Computed values

Within DFT-PBEsol, Ga2BiO5 (C2/c) is found to have an average volume per atom of 11.9 Å³/atom.
rocksaline MgMoN₂ ([112̄0], [0001] shear strain component = +4.5%) was studied in DD-RSH-CAM, where its computed bandgap energy equals 1.23 eV.
Within DD-PBE0, vacancy-ordered double perovskite Cs2HfBr6 (Fm-3m) (on the lattice of Cs2PoBr6) is found to have a computed bandgap energy of 5.85 eV.
Within MACE-MPA-0 (machine-learned potential), Hf2TaFe4Ge4 (Immm) is found to have an average volume per atom of 14.7 Å³/atom.
Within DFT-r2SCAN, orthorhombic NiSiV (Pnma) (uniaxial [001] strain of +1.2%) is found to have a density of states N(E) averaged over approximately E_F ± 0.4 eV of 0.715 states/eV per atom, an elastic strain energy of 1.071 meV per atom and a uniaxial stress (+ tensile, − compressive) of 2.505 GPa.
B2 AlIr was studied in PET-OMat-S (machine-learned potential), where its G_VRH equals 102.5 GPa, its aggregate Young's modulus Y (VRH) equals 267.6 GPa, its C11 equals 327.6 GPa, its C12 equals 179.2 GPa, its C44 equals 127.3 GPa and its Hill-averaged Poisson ratio equals 0.305.
tetragonal GaInSb₂ (P4̄m2) was studied in DFT-PBEsol, where its density of states N(E) averaged over approximately E_F ± 0.2 eV equals 0.394 states/eV per atom, its mean Fermi speed equals 10.05 10⁵ m/s, its C11 equals 47.08 GPa, its C12 equals 55.89 GPa, its C13 equals 51.77 GPa and its C33 equals 85.86 GPa.
orthorhombic BNiTa (Cmcm) (under 8 GPa) was studied in r²SCAN+rVV10, where its average volume per atom equals 10.6 Å³/atom.
Within DFT (LDA), monoclinic Pb₃SSeTe (C2/m) (+2.4% biaxial (100) strain at constant perpendicular cell length) is found to have a computed smallest valence-to-conduction band gap at the same k-point of 0.520 eV.
Within PET-OMat-S (machine-learned potential), rhombohedral InRh₄Sc₂Zn (R3̄m) is found to have a G_VRH of 64.52 GPa, an aggregate Young's modulus Y (VRH) of 168.5 GPa, a C11 of 235.4 GPa, a C12 of 103.0 GPa, a C13 of 96.53 GPa and a C33 of 239.6 GPa.
trigonal Be₂Ca₃Cu₂P₄ (P3̄m1) was studied in DFT-r2SCAN, where its C33 equals 134.7 GPa, its C44 equals 49.90 GPa, its Hill-averaged Poisson ratio equals 0.219, its longitudinal sound speed in the polycrystalline material equals 6.900 km s⁻¹, its polycrystalline transverse sound velocity equals 4.139 km s⁻¹ and its Debye temperature from elastic constants equals 524.9 K.
Within DFT-r2SCAN, Au7Ag2 (P-31m) is found to have an enthalpy of formation of -0.04 eV atom⁻¹.
orthorhombic PdSi₂Ti (Pmmm) was studied in AM05, where its density of states N(E) averaged over approximately E_F ± 0.2 eV equals 0.463 states/eV per atom and its mean Fermi speed equals 4.432 10⁵ m/s.
Within r²SCAN+rVV10+SOC, triclinic C₁₀H₆S₂ (P1̄) is found to have an electron effective mass of 1.65 m0.
rhombohedral NaSSeY (R3m) was studied in DFT-PBEsol, where its cell parameter a equals 4.009 angstrom, its cell parameter along the c axis equals 20.25 angstrom, its crystallographic density D_x equals 3.941 g cm⁻³ and its mean nearest-neighbour distance equals 2.808 angstrom.
Within DFT-r2SCAN, orthorhombic Ge₃Se₃SnTe (Amm2) (+2% (100) biaxial strain) is found to have a median optical transition energy of 1.950 eV, an elastic strain energy of 4.920 meV per atom and an average of the two in-plane principal stresses (tension taken as positive) of 1.612 GPa.
Within DFT-PBEsol, monoclinic Al₇As₃N₂P₂ (Cm) is found to have an enthalpy of formation of -0.56 eV atom⁻¹.
Within MS-PBEl, trigonal Cr₅W₄ (P3̄m1) is found to have a density of states N(E) averaged over approximately E_F ± 0.2 eV of 0.608 states/eV per atom.
tetragonal GaMnNi₆ (P4/mmm) was studied in DFT-PBEsol, where its density of states N(E) averaged over approximately E_F ± 0.2 eV equals 0.957 states/eV per atom, its spin polarization near the Fermi level equals -15.79 %, its largest local spin magnetic moment μ_spin equals 3.028 Bohr magnetons, its magnetocrystalline anisotropy energy (MAE, easy axis positive) equals -0.012 meV per atom, its magnetocrystalline anisotropy energy density (positive for an easy axis) equals -0.178 MJ/m³ and its M_orb for the most magnetic atomic species equals 0.013 Bohr magnetons.
Within GFN1-xTB (tight binding), rhombohedral As₇B₆Sc (R3) is found to have a Debye temperature from elastic constants of 469.1 K.
As measured, Lu2O3 (cubic, Ia-3) has a band gap of 5.8 eV. orthorhombic lutetium sesquioxide (Cmcm) was studied in DFT-PBEsol, where its computed bandgap energy equals 2.36 eV.
orthorhombic MoRu₅ (Cmmm) (under 3 GPa) was studied in DFT-PBEsol, where its average volume per atom equals 13.6 Å³/atom.
Within vdW-DF-cx, 1T''-vanadium(IV) telluride (C2/m) (+1% (010) biaxial strain) is found to have a computed bandgap energy of 0.00 eV.
trigonal Li₂Nb₂SSe₃ (P3m1) was studied in TASK, where its hole conductivity effective mass (directional harmonic mean) equals 0.596 m0.